r2SCAN gives MnCoNi₄ [Pmm2] (at a pressure of 20 GPa) a DOS near EF (about ±0.2 eV) of 0.834 states/eV per atom, a spin polarisation near the Fermi level of -65.47 % and a largest atomic spin magnetic moment of 3.425 Bohr magnetons.